First-principles data

## Ge4SeTe3 (P4/mmm)
PET-OMAD-S (machine-learned potential) results
VRH shear modulus G: 30.80 GPa
Young's modulus (Voigt–Reuss–Hill average): 78.59 GPa
elastic stiffness c11: 97.93 GPa
elastic stiffness c12: 65.06 GPa
elastic stiffness c13: 10.63 GPa
elastic stiffness c33: 157.5 GPa

## Pt2Cl5F3 (Cm)
r2SCAN results
VRH shear modulus G: 18.83 GPa
Young's modulus (Voigt–Reuss–Hill average): 48.26 GPa
Voigt-Reuss-Hill Poisson ratio ν_VRH: 0.281
vL (polycrystal): 3.407 km s⁻¹
polycrystalline transverse sound velocity: 1.880 km s⁻¹

## InZn3GaSe6 (R3m)
rVV10 results
VRH shear modulus G: 17.50 GPa
Young's modulus (Voigt–Reuss–Hill average): 46.91 GPa
elastic stiffness c11: 82.51 GPa
elastic stiffness c12: 39.89 GPa
elastic stiffness c13: 28.99 GPa
elastic stiffness c33: 79.98 GPa

## N3TaTi2 (Immm)
PET-OMat-S (machine-learned potential) results
VRH shear modulus G: 144.1 GPa
Young's modulus (Voigt–Reuss–Hill average): 368.3 GPa
Voigt-Reuss-Hill Poisson ratio ν_VRH: 0.278
vL (polycrystal): 7.309 km s⁻¹
polycrystalline transverse sound velocity: 4.051 km s⁻¹
θD from the mean sound velocity: 622.6 K

## Ga2La4N (I4/mmm)
PET-MAD-S 1.6 (machine-learned potential) results
VRH shear modulus G: 25.40 GPa
Young's modulus (Voigt–Reuss–Hill average): 65.89 GPa
elastic stiffness c11: 93.28 GPa
elastic stiffness c12: 18.79 GPa
elastic stiffness c13: 38.99 GPa
elastic stiffness c33: 117.6 GPa

## Al5N6Sc (P-4m2)
PBEsol results
VRH shear modulus G: 84.74 GPa
Young's modulus (Voigt–Reuss–Hill average): 221.3 GPa
elastic stiffness c11: 365.1 GPa
elastic stiffness c12: 50.02 GPa
elastic stiffness c13: 153.3 GPa

## zinc-blende MgS
r2SCAN results
VRH shear modulus G: 21.59 GPa
Young's modulus (Voigt–Reuss–Hill average): 57.94 GPa
relative energy vs. the P42/mnm polymorph: -19.87 meV per atom
Voigt-Reuss-Hill Poisson ratio ν_VRH: 0.342
vL (polycrystal): 6.584 km s⁻¹

## CdLi2S3SeSn (Cm)
PBEsol results
VRH shear modulus G: 15.20 GPa
Young's modulus (Voigt–Reuss–Hill average): 40.34 GPa
Voigt-Reuss-Hill Poisson ratio ν_VRH: 0.327
vL (polycrystal): 3.950 km s⁻¹
polycrystalline transverse sound velocity: 2.001 km s⁻¹